First-principles data

Q: What does PBEsol on rescaled r2SCAN geometries give for a free-standing 0.98 nm diameter [111] nanowire of Ta [Im-3m] (12 atoms per repeat) (remark: this method missed its lab check on elements' work functions)?
A: The electron work function is 4.27 eV.

Q: What does rev-vdW-DF2 give for CHC* on Al/Ru-terminated RuAl(110) (surface cell area 1.01 nm²) (remark: at best metastable in rev-vdW-DF2; a forced packing, past saturation)?
A: The surface work function at 8.9 adsorbates/nm² is 3.54 eV and the layer-averaged Bader charge of the adsorbates at a surface density of 8.9 nm⁻² is -0.75 e.

Task: estimate the RPBE//r2SCAN+rVV10 result for NiAl (110) surface, bare before adsorption, with 1.1 × 10¹⁴ O atoms/cm² adsorbed (0.92 nm² surface cell) (remark: r2SCAN+rVV10 missed its lab check on level shifts).
Answer: E_vac − E_F 4.68 eV and change in work function from the unmodified surface 0.06 eV

Q: What does r2SCAN meta-GGA give for a free-standing wire, 0.45 nm across and running along [100], of aluminium [Fm3̄m] (4-atom repeat unit) (remark: this method missed its lab check on elements' work functions; magnetic here, unlike the bulk, perhaps spuriously; counted from a Fermi level inside its gap)?
A: The electron work function is 4.25 eV.